Simulation summary

compound & system & theory & remark & result \\
\hline
amorphous In-Zn-O with In:Zn = 2:1 & In atom (bonded to 6 O at 2.11 to 2.40 Å), defect-free, quenched sample 7 & r²SCAN & such values missed their lab check, which had only other elements; a learned potential made the glass & C_Q (e²qQ/h) of ¹¹⁵In -141 MHz; asymmetry parameter of the nuclear quadrupole interaction 0.56 \\
amorphous In-Ga-O with In:Ga = 2:1 & In atom (bonded to 6 O at 2.09 to 2.48 Å), defect-free, quenched sample 8 & HSE06 on r2SCAN geometries & such values missed their lab check, which had only other elements; a learned potential made the glass & C_Q (e²qQ/h) of ¹¹⁵In 271 MHz \\